Computed values

Compound	Space group	Case	Method	Surface energy γ [J/m^2]
Ni5Si2	P4/mmm	(100) surface, no spin	r2SCAN	2.16
(111)-oriented tetragonal BaSe3 surface	P-42_1m, no. 113	-	r2SCAN	0.35